PET-OMat-S (machine-learned potential) gives Ta₇Ru [Im-3m, #229] a cell volume per atom of 17.6 A^3/atom.

DFT-HSE06 gives SiGe₄ [R-3m, #166] (biaxially strained by -2% in the (11-20) plane) a cell volume per atom of 21.6 A^3/atom.

DFT (LDA) gives CoAu₃Al₄ [P-3m1, #164] a cell volume per atom of 16.5 A^3/atom.

DFT-PBEsol gives LuPd₃Au [P-1, #2] a cell volume per atom of 16.6 A^3/atom.